Calculated properties

Formula, Space group, System, Functional, Remark, ΔH_f [eV atom⁻¹], lab value
InGa3BBi5, "R3m, #160", -, vdW-DF-cx, doubtful: it includes the strain energy of another functional's geometry, 0.29, -
Fe2S3N, "C2/m, #12", "ordering with C2/m symmetry, 50% of pairs unlike", PET-OMat-S (machine-learned potential), -, -0.20, -
Ni2Co3Ga, "Cmmm, #65", -, PET-OMat-S (machine-learned potential), -, -0.07, -
H5NCl2, "Imm2, #44", -, r²SCAN+D3(BJ), -, -0.68, -
Cd4SnS5, "I4/mmm, #139", -, HSE06, doubtful: it includes the strain energy of another functional's geometry, -0.54, -
Ba2CdSeO6, Fm-3m, -, BEEF-vdW, -, -1.75, -
Hf4NbC3N2, "R-3m, #166", -, SevenNet-0 (machine-learned potential), -, -1.29, -
Sn3Se4Te2, "P-6m2, #187", -, LDA, doubtful: it includes the strain energy of another functional's geometry, -0.10, -
Y2Ag2Cd3, "C2/m, #12", -, PET-OMat-S (machine-learned potential), -, -0.31, -
HfZrIr2Co2Tl2, "P-4m2, #115", -, HSE06, -, -0.43, -
Ba6Ni5Se15, "R32, #155", -, LDA, doubtful: it includes the strain energy of another functional's geometry, -0.96, -
SnSe, Pm-3m, -, MS2, -, -0.17, "SnSe (Pnma): formation enthalpy = -86.4 kJ/mol, or -0.448 eV/atom"
Ti2NbAl5, "I4/mmm, #139", -, HSE06, doubtful: it includes the strain energy of another functional's geometry, -0.46, -
InGa3AsSb3, "Amm2, #38", -, r²SCAN+D3(BJ), -, -0.24, -
AlSn, P-6m2, -, RPA@r²SCAN, -, 0.18, -
IrTl2BiO8, "Cmmm, #65", -, r2SCAN, -, -0.82, -
Ba3PSb, Pmmn, -, HSE06, -, -1.19, -
V2WRe2, "R-3m, #166", -, LDA, doubtful: it includes the strain energy of another functional's geometry, -0.21, -
TaNbC2, "C2/m, #12", -, r2SCAN, -, -0.59, -
ScLuAl2O6, "P-3m1, #164", -, PBEsol, -, -3.35, -
Mo4GaTe4Se4, "F-43m, #216", -, r2SCAN, doubtful: it includes the strain energy of another functional's geometry, -0.55, -
La2LiAuIn4, "Amm2, #38", -, AM05, doubtful: it includes the strain energy of another functional's geometry, -0.50, -
HfTi5Ge4, "P4/m, #83", -, r2SCAN, -, -0.70, -
CuScSe2, P3m1, -, RPA@r²SCAN, doubtful: it includes the strain energy of another functional's geometry, -1.28, -
CaBiF6, P-3, -, WC, doubtful: it includes the strain energy of another functional's geometry, -2.62, -
Zr2CuAl, "P4/mmm, #123", -, HSE06, -, -0.31, -
Tl2Li2SeTe, "P4mm, #99", -, HSE06, -, -0.79, -
HfTiFe3As2, "R3m, #160", -, MACE-MPA-0 (machine-learned potential), -, -0.46, -
NiWP2, "P63/mmc, #194", -, PBEsol, -, -0.57, -
Zr4TiO5, "C2/m, #12", -, BLYP, doubtful: it includes the strain energy of another functional's geometry, -2.68, -
Pt5CoAl4, "P4/mmm, #123", -, PBEsol, -, -0.76, -
CaPdAgSn2, "I-4m2, #119", -, PET-OMat-S (machine-learned potential), -, -0.44, -